Within PBEsol, with the gap widened to HSE06's, sulvanite Cu3NbS4 (space group P-43m) is found to have an ε_∞ (scissor-corrected to the HSE06 gap) of 5.8 and a static dielectric constant with the band gap corrected to the HSE06 value of 6.0.
Within PBEsol, with the gap widened to HSE06's, HgCd2S3 (space group Imm2, No. 44) is found to have an ε_∞ (scissor-corrected to the HSE06 gap) of 6.2 and a static dielectric constant with the band gap corrected to the HSE06 value of 12.2.
Within PBEsol, with the gap widened to HSE06's, Nd2O2(O2) (space group C2/m) (remark: 4f levels left out) is found to have an ε_∞ (scissor-corrected to the HSE06 gap) of 3.8 and a static dielectric constant with the band gap corrected to the HSE06 value of 14.6.
ZrSe3 (space group P21/m, No. 11) was studied in PBEsol, with the gap widened to HSE06's, where its ε_∞ (scissor-corrected to the HSE06 gap) equals 9.4 and its static dielectric constant with the band gap corrected to the HSE06 value equals 13.2.
CaP (space group P-62m, No. 189) was studied in PBEsol, with the gap widened to HSE06's, where its ε_∞ (scissor-corrected to the HSE06 gap) equals 7.1 and its static dielectric constant with the band gap corrected to the HSE06 value equals 12.3.
BaMg2P2 (space group P-3m1, No. 164) was studied in PBEsol, with the gap widened to HSE06's, where its ε_∞ (scissor-corrected to the HSE06 gap) equals 7.7 and its static dielectric constant with the band gap corrected to the HSE06 value equals 16.5.
Within PBEsol, with the gap widened to HSE06's, MgCd2S3 (space group Cmc21, No. 36) is found to have an ε_∞ (scissor-corrected to the HSE06 gap) of 4.6 and a static dielectric constant with the band gap corrected to the HSE06 value of 7.9.
Within PBEsol, with the gap widened to HSE06's, Mg2GaSbN4 (space group Pc, No. 7) (carriers: electrons) is found to have an ε_∞ (scissor-corrected to the HSE06 gap) of 4.8 and a static dielectric constant with the band gap corrected to the HSE06 value of 8.9.
Within PBEsol, with the gap widened to HSE06's, SrAs2O6 (space group P-31m, No. 162) is found to have an ε_∞ (scissor-corrected to the HSE06 gap) of 3.1 and a static dielectric constant with the band gap corrected to the HSE06 value of 9.8.
Within PBEsol, with the gap widened to HSE06's, zinc-blende MgS is found to have an ε_∞ (scissor-corrected to the HSE06 gap) of 3.7 and a static dielectric constant with the band gap corrected to the HSE06 value of 6.3.
Within PBEsol, with the gap widened to HSE06's, Mg2Al2Se4S (space group P-3m1, No. 164) is found to have an ε_∞ (scissor-corrected to the HSE06 gap) of 5.3 and a static dielectric constant with the band gap corrected to the HSE06 value of 10.2.
chalcopyrite MgSnP2 (carriers: holes) was studied in PBEsol, with the gap widened to HSE06's, where its ε_∞ (scissor-corrected to the HSE06 gap) equals 7.9 and its static dielectric constant with the band gap corrected to the HSE06 value equals 10.4.
Within PBEsol, with the gap widened to HSE06's, LiBaP (space group P-6m2, No. 187) is found to have an ε_∞ (scissor-corrected to the HSE06 gap) of 7.5 and a static dielectric constant with the band gap corrected to the HSE06 value of 26.7.
CdAs2 (space group I4122) (carriers: holes) was studied in PBEsol, with the gap widened to HSE06's, where its ε_∞ (scissor-corrected to the HSE06 gap) equals 12.3 and its static dielectric constant with the band gap corrected to the HSE06 value equals 18.6.
BeSnP2 (space group I-42d) was studied in PBEsol, with the gap widened to HSE06's, where its ε_∞ (scissor-corrected to the HSE06 gap) equals 9.6 and its static dielectric constant with the band gap corrected to the HSE06 value equals 11.5.
Within PBEsol, with the gap widened to HSE06's, BaSn3O4 (space group P-62c, No. 190) is found to have an ε_∞ (scissor-corrected to the HSE06 gap) of 5.4 and a static dielectric constant with the band gap corrected to the HSE06 value of 14.1.
Al2CS (space group P-3m1, No. 164) (carriers: holes) was studied in PBEsol, with the gap widened to HSE06's, where its ε_∞ (scissor-corrected to the HSE06 gap) equals 5.1 and its static dielectric constant with the band gap corrected to the HSE06 value equals 7.8.
Cd2PbSiP4 (space group I-4, No. 82) was studied in PBEsol, with the gap widened to HSE06's, where its ε_∞ (scissor-corrected to the HSE06 gap) equals 12.0 and its static dielectric constant with the band gap corrected to the HSE06 value equals 15.8.
ZnIn2SnO6 (space group R3, No. 146) was studied in PBEsol, with the gap widened to HSE06's, where its ε_∞ (scissor-corrected to the HSE06 gap) equals 4.2 and its static dielectric constant with the band gap corrected to the HSE06 value equals 14.0.
K2AsS3 (space group C2/m, No. 12) was studied in PBEsol, with the gap widened to HSE06's, where its ε_∞ (scissor-corrected to the HSE06 gap) equals 3.3 and its static dielectric constant with the band gap corrected to the HSE06 value equals 6.0.
Within PBEsol, with the gap widened to HSE06's, Mg2ZnP2 (space group P3m1) is found to have an ε_∞ (scissor-corrected to the HSE06 gap) of 9.8 and a static dielectric constant with the band gap corrected to the HSE06 value of 25.6.
Within PBEsol, with the gap widened to HSE06's, LiAlTe2 (space group I-42d, No. 122) is found to have an ε_∞ (scissor-corrected to the HSE06 gap) of 5.5 and a static dielectric constant with the band gap corrected to the HSE06 value of 7.7.
CuHg2BS4 (space group I-4, No. 82) was studied in PBEsol, with the gap widened to HSE06's, where its ε_∞ (scissor-corrected to the HSE06 gap) equals 9.0 and its static dielectric constant with the band gap corrected to the HSE06 value equals 17.2.
Within PBEsol, with the gap widened to HSE06's, chalcopyrite CuAlS2 is found to have an ε_∞ (scissor-corrected to the HSE06 gap) of 5.7 and a static dielectric constant with the band gap corrected to the HSE06 value of 7.5.
Within PBEsol, with the gap widened to HSE06's, Mg2CdSe3 (space group Cc) is found to have an ε_∞ (scissor-corrected to the HSE06 gap) of 4.7 and a static dielectric constant with the band gap corrected to the HSE06 value of 7.6.
Within PBEsol, with the gap widened to HSE06's, ordered ZnTe0.25Se0.5S0.25 (space group I-42m, No. 121) is found to have an ε_∞ (scissor-corrected to the HSE06 gap) of 6.3 and a static dielectric constant with the band gap corrected to the HSE06 value of 9.7.
WS2 (space group P63/mmc, No. 194) was studied in PBEsol, with the gap widened to HSE06's, where its ε_∞ (scissor-corrected to the HSE06 gap) equals 10.8 and its static dielectric constant with the band gap corrected to the HSE06 value equals 10.9.
cubic CdTe (carriers: both) was studied in PBEsol, with the gap widened to HSE06's, where its ε_∞ (scissor-corrected to the HSE06 gap) equals 7.4 and its static dielectric constant with the band gap corrected to the HSE06 value equals 10.8.
Within PBEsol, with the gap widened to HSE06's, 3R-ZrCl2 is found to have an ε_∞ (scissor-corrected to the HSE06 gap) of 8.2 and a static dielectric constant with the band gap corrected to the HSE06 value of 8.5.
Within PBEsol, with the gap widened to HSE06's, Al2Te3 (space group Cc, No. 9) (carriers: holes) is found to have an ε_∞ (scissor-corrected to the HSE06 gap) of 7.3 and a static dielectric constant with the band gap corrected to the HSE06 value of 9.9.
SrSn3S4 (space group Pm) was studied in PBEsol, with the gap widened to HSE06's, where its ε_∞ (scissor-corrected to the HSE06 gap) equals 10.9 and its static dielectric constant with the band gap corrected to the HSE06 value equals 30.8.
Ga3AlP4 (space group I-42m) was studied in PBEsol, with the gap widened to HSE06's, where its ε_∞ (scissor-corrected to the HSE06 gap) equals 8.7 and its static dielectric constant with the band gap corrected to the HSE06 value equals 10.8.